Compound, Symmetry, Case, Functional, Remark, Result
YGa₂AlN₄, "I4̄, no. 82", -, PBEsol, -, lowest optical phonon at the zone centre (negative if imaginary) 185.8 cm⁻¹; mean electronic relative permittivity 6.256; long-wavelength refractive index (mean over directions) 2.501; birefringence (extraordinary less ordinary index) 0.024
Ti2ZnGe3, Amm2, +1% biaxial strain in the (100) plane, HSE12s, -, volume 15.8 Å³ per atom
YNiP2, I-4m2, -, PBEsol, -, elastic constant C13 85.25 GPa; elastic constant C33 227.7 GPa; elastic constant C44 103.5 GPa; Poisson's ratio (Hill average) 0.236; longitudinal speed of sound in a polycrystal 6.786 km/s; transverse speed of sound in a polycrystal 3.990 km/s
CaNbO3, R3c, -, r²SCAN, -, lattice constant a 5.602 Å; lattice constant c 13.69 Å; density 4.847 g/cm³; mean distance to the nearest neighbour 2.092 Å
Cd3ZnTe4, P-43m, -, rev-vdW-DF2, -, volume 34.3 Å³ per atom
InGa4P2Sb3, R3m, -, PBEsol, -, elastic constant C33 120.3 GPa; elastic constant C44 29.29 GPa; Poisson's ratio (Hill average) 0.264; Vickers hardness (empirical estimate) 4.959 GPa; longitudinal speed of sound in a polycrystal 4.432 km/s; transverse speed of sound in a polycrystal 2.510 km/s
InGa₂P₂As, "I4̄m2, no. 119", -, LDA, -, hole mass (harmonic mean over directions) 0.129 m_e
BeAg₂SnS₄, "I4̄2m, no. 121", -, r²SCAN, without LO-TO splitting, top optical phonon 540 cm⁻¹
MgZn₃SeTe₃, "R3m, no. 160", -, GW (G0W0 from HSE06), -, calculated band gap 2.80 eV
CsMg₂GaSe₄, "I4̄2m, no. 121", -, r2SCAN+D3(BJ)-ATM, -, static permittivity 8.5
Fr2WOCl5, I4mm, "+3% biaxial strain in the (001) plane, other dimensions held", PBEsol, -, "energy relative to the unstrained cell 3.726 meV/atom; mean in-plane stress, positive in tension 0.565 GPa"
Ca2AuCu, Fm-3m, -, r²SCAN, -, resistivity at 300 K 12.9 μΩ cm
Sb₂S₂Se, "R3̄m, no. 166", at 3 GPa, CHGNet 0.3.0+D3(BJ) (machine-learned potential), doubtful: it relaxed to a cell whose proportions differ from the given one's by over 8%, volume 22.1 Å³ per atom
ScInW₂N₆, "Pm, no. 6", -, HSE06, -, calculated band gap 2.42 eV
K₂Cd₂OSe₂, "C2/m, no. 12", +3% biaxial strain in the (010) plane, HSE06, -, lowest optical phonon at the zone centre (negative if imaginary) 57.97 cm⁻¹
hexagonal MnCoGe, P63/mmc, -, PBEsol, -, volume 11.7 Å³ per atom